Q: What does PBEsol give for randomly placed Rh atoms on W sites in cubic tungsten (space group Im-3m) (c = 12.0/100 per lattice site)?
A: The density ρ is 18.8 g/cc and the volumetric strain with respect to the ideal crystal with an equal number of sites (error bar of at least 0.5 percentage points) is -1.2 %.